1. C10H16O4S2 (space group P-1, #2): r2SCAN+rVV10 mean net atomic charge of C from Bader analysis 0.37 e, mean net atomic charge of H from Bader analysis 0.06 e, mean net atomic charge of O from Bader analysis -1.19 e, mean net atomic charge of S from Bader analysis 0.03 e
2. C18H10Cl6N4 (space group C2/c, #15): r2SCAN+rVV10 mean net atomic charge of C from Bader analysis 0.29 e, mean net atomic charge of H from Bader analysis 0.12 e, mean net atomic charge of N from Bader analysis -1.27 e, mean net atomic charge of Cl from Bader analysis -0.21 e
3. Cs3Re2OCl10 (space group I4/mmm): r2SCAN+rVV10 mean net atomic charge of Cs from Bader analysis 0.88 e, mean net atomic charge of Re from Bader analysis 2.05 e, mean net atomic charge of O from Bader analysis -0.91 e, mean net atomic charge of Cl from Bader analysis -0.58 e
4. RbLiTeO3·2H2O (space group P1, #1): DFT (r2SCAN) mean net atomic charge of Rb from Bader analysis 0.89 e, mean net atomic charge of Li from Bader analysis 0.90 e, mean net atomic charge of H from Bader analysis 0.63 e, mean net atomic charge of Te from Bader analysis 2.23 e, mean net atomic charge of O from Bader analysis -1.31 e
5. La4Sn2O (space group I4/mmm): DFT (r2SCAN) mean net atomic charge of La from Bader analysis 1.36 e, mean net atomic charge of Sn from Bader analysis -2.01 e, mean net atomic charge of O from Bader analysis -1.43 e
6. O5 Si1 Sr1 Ti1 (space group C2/c, #15): DFT (r2SCAN) mean net atomic charge of Sr from Bader analysis 1.65 e, mean net atomic charge of Ti from Bader analysis 2.39 e, mean net atomic charge of Si from Bader analysis 3.31 e, mean net atomic charge of O from Bader analysis -1.47 e
7. Br6 Rb1 Ti1 Tl2 (space group P-1, #2): r2SCAN+U+rVV10 mean net atomic charge of Rb from Bader analysis 0.85 e, mean net atomic charge of Tl from Bader analysis 0.71 e, mean net atomic charge of Ti from Bader analysis 1.82 e, mean net atomic charge of Br from Bader analysis -0.68 e
8. Co1 Ge4 Ir3 Y2 (space group P-4m2, #115): DFT (r2SCAN) mean net atomic charge of Y from Bader analysis 1.82 e, mean net atomic charge of Co from Bader analysis -0.10 e, mean net atomic charge of Ir from Bader analysis -1.41 e, mean net atomic charge of Ge from Bader analysis 0.17 e
9. LiNbO3 (space group C2/c): DFT (r2SCAN) mean net atomic charge of Li from Bader analysis 0.91 e, mean net atomic charge of Nb from Bader analysis 2.83 e, mean net atomic charge of O from Bader analysis -1.25 e
10. Sc3 Zr5 (space group Pmm2, #25): DFT (r2SCAN) mean net atomic charge of Sc from Bader analysis 0.78 e, mean net atomic charge of Zr from Bader analysis -0.47 e
11. O7 Si2 Sn2 Tl2 (space group P-3m1, #164): DFT (r2SCAN) mean net atomic charge of Tl from Bader analysis 0.79 e, mean net atomic charge of Sn from Bader analysis 1.37 e, mean net atomic charge of Si from Bader analysis 3.32 e, mean net atomic charge of O from Bader analysis -1.57 e
12. K2H2P2O6·H2O (space group P21/c, #14): DFT (r2SCAN) mean net atomic charge of K from Bader analysis 0.89 e, mean net atomic charge of H from Bader analysis 0.64 e, mean net atomic charge of P from Bader analysis 3.02 e, mean net atomic charge of O from Bader analysis -1.49 e
13. NH4CaBr3 (space group P21): r2SCAN+rVV10 mean net atomic charge of Ca from Bader analysis 1.57 e, mean net atomic charge of N from Bader analysis -1.15 e, mean net atomic charge of H from Bader analysis 0.48 e, mean net atomic charge of Br from Bader analysis -0.79 e
14. Li2 O6 Pa1 Ta1 (space group P21/c, #14): DFT (r2SCAN) mean net atomic charge of Li from Bader analysis 0.91 e, mean net atomic charge of Pa from Bader analysis 3.00 e, mean net atomic charge of Ta from Bader analysis 3.05 e, mean net atomic charge of O from Bader analysis -1.31 e
15. Ga1 Pd1 Rh1 Zr1 (space group I-4m2, #119): DFT (r2SCAN) mean net atomic charge of Zr from Bader analysis 1.67 e, mean net atomic charge of Rh from Bader analysis -0.95 e, mean net atomic charge of Pd from Bader analysis -0.80 e, mean net atomic charge of Ga from Bader analysis 0.08 e
16. Au7 Ba2 Ge1 (space group P-4m2, #115): DFT (r2SCAN) mean net atomic charge of Ba from Bader analysis 1.42 e, mean net atomic charge of Au from Bader analysis -0.43 e, mean net atomic charge of Ge from Bader analysis 0.14 e